DFT results

PBE predicts that hafnium selenite (Hf(SeO₃)₂) [#14] has a total magnetic moment per atom of 0.00 Bohr magnetons per atom.

r2SCAN gives cobalt monoboride (CoB) [#166] a total magnetic moment per atom of 0.00 Bohr magnetons per atom.